A substitutional fluorine impurity at the tellurium site (FTe) in Zn2MgTe3 (space group #9) (4a site, fractional coordinates 0.37, 0.41, 0.11, growth limit where the defect forms most readily) was studied in r2SCAN+rVV10 with HSE06 band edges, where its defect formation energy E^f for a mid-gap Fermi level equals 1.86 eV.

Within r2SCAN with HSE06 band edges, Sr on Ag's site in α-AgGaO2 (space group R-3m) (in equilibrium with the phases into which the crystal would decompose) (remark: further charges may be stable) is found to have a defect formation energy E^f for a mid-gap Fermi level of 2.68 eV.

Within r2SCAN+rVV10 with HSE06 band edges, a cesium-site vacancy (VCs) in AgCsO (space group #139) (under the most favorable growth conditions for the defect) (remark: further charges may be stable) is found to have a defect formation energy E^f for a mid-gap Fermi level of 1.46 eV.

Within r2SCAN with HSE06 band edges, an oxygen-site vacancy (VO) in TiHf3O8 (space group #121) (most favourable growth environment for this defect, position 8i, (x, y, z) = (0.21, 0.21, 0.16)) is found to have a defect formation energy E^f for a mid-gap Fermi level of -0.86 eV.

A substitutional nitrogen impurity at the tellurium site (NTe) in Al2CuAgTe4 (space group #82) (under the most favorable growth conditions for the defect) was studied in r2SCAN+rVV10 with HSE06 band edges, where its defect formation energy E^f for a mid-gap Fermi level equals 2.37 eV.

A selenium-site vacancy (VSe) in CdHg2Te2Se (space group #36) (under the most favorable growth conditions for the defect) was studied in r2SCAN+rVV10 with HSE06 band edges (remark: further charges may be stable), where its defect formation energy E^f for a mid-gap Fermi level equals 1.11 eV.

Se on Zn's site in Zn3Se2S (space group Cc) (site 4a at 0.0 0.24 0.51, in the growth that favours it most) was studied in r2SCAN with HSE06 band edges (remark: further charges may be stable), where its defect formation energy E^f for a mid-gap Fermi level equals 2.06 eV.

Within r2SCAN with HSE06 band edges, F on S's site in Mg5CdS6 (space group C2/m) (site 4i at 0.24 0 0.76, in the growth that favours it most) is found to have a defect formation energy E^f for a mid-gap Fermi level of 0.88 eV.